Calculated properties

Within DFT-LDA, TiCu3 [Pm-3m] is found to have a magnetization M of 0.16 μB per atom. The (110) surface of Co2PtNiAl2 [P4mm] (3.9 Å film) was studied in DFT (PBEsol), where its magnetization M equals 0.30 μB per atom. a Mn2GaGe(1 0 0) slab [I4mm] (5.4 Å thick film) was studied in DFT (PBEsol) (remark: doubtful), where its magnetization M equals 0.50 μB per atom. A nanosheet of YFeF6 [C2/m] (2 monolayers) was studied in r2SCAN meta-GGA, where its magnetization M equals 0.62 μB per atom. a PbRuTeO6(11-20) slab [P312] (10.5 Å thick film) was studied in HSE06 hybrid DFT, where its magnetization M equals 0.11 μB per atom. Within DFT-LDA, a Rh3Ni(1 1 1) slab [Pm-3m] (10.7 Å thick film) is found to have a magnetization M of 0.39 μB per atom. Within DFT (PBEsol), IrRh3Co4Al8 [P4/mmm] is found to have a magnetization M of 0.03 μB per atom. Within DFT (PBEsol), the (10-10) surface of GdOs2 [P63/mmc] (9.1 Å film) is found to have a magnetization M of 2.31 μB per atom.